Calculated properties

NiPdSb in F-43m, no. 216, Si_{Sb} defect, 1/8 substitution / optB86b-vdW (remark: doubtful: it includes the strain energy of another functional's geometry) / energy of substitution 0.41 eV
CuAl7 in Fm-3m, neutral Al vacancy (next to 10 Al and 2 Cu), 64-atom cell / DFT (r2SCAN) / average outward movement of the atoms coordinating the defect site -0.036 Å / largest atomic shift in the host crystal 0.083 Å